Computed values

HSE06 hybrid DFT gives an aluminum-on-silicon substitution next to an aluminum-on-silicon substitution in 4H-carborundum (4H polytype, charge -1, spin 1/2, on the hexagonal site of Si and the hexagonal site of Si, about Cs symmetry, nucleus: Al with 4 C at 1.96 to 2.01 Å, part of the defect, 2.0 Å from the atom with the most spin, mean of 2 alike) a ²⁷Al quadrupolar coupling constant of 8.14 MHz, a η_EFG of 0.28, a Voronoi atomic spin population ρ of 0.029 electrons, a s-orbital spin population in the atom's PAW sphere of -0.003 electrons, a Np↑ − Np↓ in the atom's PAW sphere of 0.018 electrons and a d-orbital spin population in the atom's PAW sphere of 0.012 electrons.
r2SCAN on HSE06 geometries predicts that a bismuth-on-hafnium substitution in monoclinic hafnium(IV) oxide (charge 0, spin 1/2, about C1 symmetry, nucleus: O with 3 Hf at 2.15 to 2.22 Å, 1 Bi at 2.26 Å and 1 O at 2.47 Å, 2.26 Å from the atom with the most spin) (remark: this charge is never the stable one) has a quadrupolar coupling constant χ of oxygen-17 of -2.19 MHz and a Voronoi atomic spin population ρ of 0.131 electrons.
r2SCAN+rVV10 predicts that the reaction I* + H* → HI(g) (recombinative desorption) at two bonded surface atoms (Si-I and Ge-H) on otherwise H-covered Si(110) (1.25 nm² cell) (remark: this method missed its lab check on barriers; the saddle may be that of another motion) has an Ea of 2.46 eV, a reverse activation barrier Ea,r with respect to the adsorbed products of 0.05 eV and an effective barrier with desorption included (largest climb from any state to a later one along the reaction path) of 2.73 eV.
optB88-vdW//rev-vdW-DF2 predicts that Cu(Me-amd) adsorbed on Al-terminated θ-CuAl2(001) precovered with 16.4 H per nm² (1.46 nm² cell, Me-amd: N,N'-dimethylacetamidinate) (remark: the same calculation in rev-vdW-DF2 missed its lab check on clean surfaces; the surface itself rearranges; the layer rearranges into a higher form than its reference, and a lower one may exist; an adsorbed state may be short-lived; it may split as it lands; the search may have missed a lower arrangement of the layer; may include a further rebuilding of the surface) has an Ead (negative = bound) of -4.41 eV and a ΔE_ads relative to the clean surface (positive = weaker adsorption) of 0.07 eV.
transition-state theory with Eckart tunneling on r2SCAN-D4//ωB97X-D3(BJ) predicts that the protonolysis reaction Ta(CH₃O)₃Cl₂(g) + CH₃OH(g) → Ta(CH₃O)₄Cl(g) + HCl(g) (remark: the same calculation in ωB97M-V missed its lab check on rates; overstated, as the saddle lies below the reactants) has a decadic logarithm of the reaction rate constant in cm³ per molecule per second at 100 °C in the high-pressure limit of -12.8, a decadic logarithm of the reaction rate constant in cm³ per molecule per second at 200 °C in the high-pressure limit of -13.2, a decadic logarithm of the reaction rate constant in cm³ per molecule per second at 300 °C in the high-pressure limit of -13.4 and a decadic logarithm of the reaction rate constant in cm³ per molecule per second at 400 °C in the high-pressure limit of -13.5.
r2SCAN meta-GGA predicts that an O atom (bonded to 1 In and 2 Ga; 2.04 Å from the defect) at interstitial H (charge +1; as a hydroxyl; nearest metals Ga at 2.4 Å, In at 2.6 Å, In at 2.7 Å, In at 3.0 Å and Ga at 3.1 Å) in amorphous In-Ga oxide (In:Ga = 1:2) (remark: such values missed their lab check; a learned potential made the glass) has an electric quadrupole coupling constant C_Q of the O-17 nucleus of 4.64 MHz and a quadrupolar asymmetry of 0.34.
r2SCAN+rVV10 predicts that a gain peak (mostly the O-H stretch of OH bonded to C and Hf) in the infrared difference spectrum (after less before, reacting groups only, field normal to the surface, 20 cm-1 line width) of the step O-HfCl3* + glycol → O-HfCl2(OCH2CH2OH)* + HCl (earlier: HfCl4 binds at O-H and loses Cl as HCl) on α-cristobalite SiO₂(101) with a single-silanol density of 4.9 nm⁻² (1.6 nm² cell) (remark: not checked against measurements; the product may have lower forms) has an IR intensity gain per cell, expressed as a single line of equal peak height of 15 km/mol.
r2SCAN meta-GGA gives an extra Rh atom in hydrogenated amorphous carbon (a-C:H) with 36% H (charge +1, mean over cells' lowest sites) (remark: this method missed its lab check; the glass is a bond-switching model) a shortest Rh–X distance (X = any atom) of 2.08 angstrom.
r2SCAN ΔSCF on r2SCAN+rVV10 geometries predicts that an F atom (bonded to C; one of 4 alike) of intact adsorbed hexafluoroacetylacetone (enol) on bare AlN (101̄0) substrate (coverage 1.08 per nm²) (remark: its lab check passed, but had no case like this; at best metastable, as a reacted form is lower) has a BE(F 1s) relative to E_vac of the surface prior to adsorption (single-line experimental calibration) of 694.05 eV.
DD-PBE0 on HSE06 geometries gives a phosphorus-on-silicon substitution next to a titanium-on-hafnium substitution in zircon-type hafnium(IV) silicate (charge -2, spin 1/2, about C1 symmetry, nucleus: O with 1 Si at 1.62 Å, 1 Ti at 2.05 Å and 1 Hf at 2.21 Å, 2.05 Å from the atom with the most spin) a Fermi contact hyperfine coupling a_iso of ¹⁷O of 5.90 MHz, an anisotropic ¹⁷O hyperfine coupling constant b (A∥ = a + 2b) of -1.28 MHz and a Voronoi atomic spin population ρ of 0.015 electrons.
HSE06 hybrid DFT gives a tantalum-on-aluminum substitution in α-aluminum(III) oxide (R3̄c, No. 167) (charge -3, spin 1/2, about C1 symmetry, nucleus: Al with 6 O at 1.86 to 2.07 Å, 3.59 Å from the atom with the most spin) (remark: this charge is never the stable one) a ²⁷Al quadrupolar coupling constant of 4.57 MHz, a η_EFG of 0.66, a Voronoi atomic spin population ρ of 0.002 electrons, a s-orbital spin population in the atom's PAW sphere of 0.001 electrons and a Np↑ − Np↓ in the atom's PAW sphere of 0.001 electrons.
transition-state theory on RPBE//r2SCAN+rVV10 predicts that the etch step (*N)SiF3 + HF(g) + NH3(g) → *NH + NH3(g) + SiF4(g) (HF breaking the last Si-N back bond, with NH3 as the proton's relay; once the site has reacted with 2 HF) on β-Si₃N₄(0001) with a mixed termination of 6.0 NH and 6.0 F per nm² (1.50 nm² cell) (remark: r2SCAN+rVV10 missed its lab check on barriers; this method's largest rise lies between other states) has a log10 of the barrier-crossing rate constant in s⁻¹, from an intermediate, at 25 °C of -2.5 and a log10 of the barrier-crossing rate constant in s⁻¹, from an intermediate, at 250 °C of 4.1.
harmonic transition-state theory on r2SCAN+rVV10//rev-vdW-DF2 predicts that the reaction SiH2Cl2* → SiH2Cl* + Cl* on Si-terminated TaSi2(10-12) precovered with 7.9 CH3 per nm² (1.53 nm² cell) (remark: the same calculation in rev-vdW-DF2 missed its lab check on clean surfaces' barriers; the surface itself rearranges; an adsorbed state may be short-lived; it may split as it lands; the layer has a lower arrangement that the search missed; the layer rearranges into a higher form than its reference, and a lower one may exist; the barrier may be far too high, as the top wasn't joined to the reactant; no saddle, as the path falls straight to the products; further bonds break past the saddle) has a log10 of the forward rate constant in s⁻¹ at 200 °C of -14.3, a log10 of the forward rate constant in s⁻¹ at 300 °C of -10.0 and a log10 of the forward rate constant in s⁻¹ at 400 °C of -7.0.
LC-ωPBE-D3(BJ)/SMD//B3LYP-D4 gives the cleavage of the Si–N bond in the silicon nitride model cluster Si(NH₂)F₂-NHSiH₃ by aqueous OH⁻ in the presence of N(CH₃)₄⁺ (3 further explicit waters, etchant at 1 mol/L, its parts already together, an alternative to the lowest path found, associative path) (remark: this method missed its lab check; ωB97M-V's Si-N barriers are far below those from measured etch rates) a ΔG‡ at 25 °C (maximum rise in G from the reactants or any prior minimum) of 54.4 kJ/mol.
PBEsol on r2SCAN geometries gives dissolved Sc in RuTi (Pm-3m) (rich limits set by the pure elements or spontaneous vacancies, ignoring other compounds) (remark: the same calculation in r2SCAN missed its lab check; may not be converged with the cell's size; this route is in doubt) an equilibrium activation energy Q for diffusion via Ru vacancies in the Ru-rich limit, measured from its lowest-energy site of 10.33 eV and an equilibrium activation energy for diffusion by the Ru vacancy mechanism, relative to its most stable site (Ti-rich limit) of 5.80 eV.
HISS gives indium at a substitutional site next to indium at a substitutional site in elemental silicon (net spin 0 μB at charge 0 and 1 μB at charge -1) a total mass-weighted distortion ΔQ (0/-1) of 2.31 amu^½ Å and a ΔR_max between charge states 0 and -1 of 0.14 angstrom.
r2SCAN meta-GGA gives Al on B's site next to N on B's site in h-BN (P63/mmc) (at the measured lattice, charge +2, C1 symmetry) an interatomic distance d_N–N from the defect N, averaged over 2 adjacent N atoms of 1.324 angstrom and a net μ_spin of 0 Bohr magnetons.
PBE0-D3(BJ)//ωB97X-D3(BJ) gives the gas-phase dissociative ionization e⁻ + RhCp(NCMe) → Rh(NCMe)⁺ (rearranged) + Cp + 2 e⁻ (NCMe: acetonitrile) (remark: not checked against measurements) a 0 K thermochemical limit for the reaction of 9.67 eV.
RPBE on r2SCAN geometries gives Re in solid solution in osmium (P6₃/mmc, No. 194) (remark: the same calculation in r2SCAN missed its lab check on differences between solutes) an equilibrium Ea for diffusion via vacancies, from the ground-state site of 6.11 eV.
HSE06 ΔSCF on r2SCAN geometries predicts that an O atom (neighbours In at 2.05 Å (which has 5 O), In at 2.10 Å (6 O), In at 2.11 Å (5 O); 2.69 Å from the defect) at interstitial H (charge -1; as H on metal; nearest metals In at 1.8 Å, In at 2.1 Å, Zn at 3.0 Å, In at 3.1 Å and In at 3.4 Å) in amorphous indium gallium zinc oxide with an atomic ratio of In:Ga:Zn = 4:1:1 (remark: not checked against measurements; a learned potential made the glass; usually not the lowest form at this charge; without the cell's charged background, about 0.2 eV higher per unit of positive charge) has an O 1s core-level binding energy shift relative to the O average in the defect-free film of -0.26 eV.
r2SCAN+rVV10 with HSE06 band edges predicts that a potassium interstitial in antimonselite (diantimony triselenide) (in the growth that favours it most, with chemical potentials relative to the elements of -2.32 eV for K) (remark: a lower state may be missing; not converged with the cell's size; not checked against measurements) has a ΔEf(q = +1) with the Fermi energy at the VBM of 0.42 eV and a midgap formation energy of 1.12 eV.
HISS predicts that zinc on the aluminum site near the interface of a-Al₂O₃ on a-InGa₃Zn₂O₈ (0.2 Å into the amorphous Al2O3 from interface 2, at a site bonded to 4 O, Fermi level at the VBM of amorphous InGa3Zn2O8, against hcp Zn and fcc Al) (remark: one site in one model; a hybrid's energy for a metal is a doubtful reference; not checked against measurements) has a defect formation energy E_f for q = +1 of 3.79 eV, a defect formation energy E_f for q = 0 of 5.96 eV and a defect formation energy E_f for q = -1 of 7.79 eV.
r2SCAN+rVV10 predicts that the reaction Al-O + HBr → Al-Br + H-O of one molecule with one Al-O bond in amorphous Al2SiO5 (mean over 3 typical bonds) (remark: this method missed its lab check on reaction energies; a learned potential made the glass; the search is unsure in glasses with a metal; many such bonds gave no path; at some sites the attacked bond doesn't fully break; at some sites the search may have missed a lower form) has a ΔE_rxn (vs. free molecule + empty glass, negative = favourable) of 1.21 eV.
r2SCAN meta-GGA predicts that CdTe:P (F-43m, N_P = 2.3×10²⁰ cm⁻³, 1.56% of Te sites) (periodic array of neutral dopants, at the undoped r2SCAN+rVV10 lattice, no spin-orbit coupling) (remark: the same calculation in HSE06 missed its lab check) has a rigid-band blue shift of the absorption edge of the undoped host at the same hole density of 0.161 eV, an optical effective mass of the undoped host at the same hole concentration in the rigid-band approximation of 0.599 mₑ and an unscreened plasma energy Ep for an equal density of holes in the frozen band structure of the undoped crystal of 0.721 eV.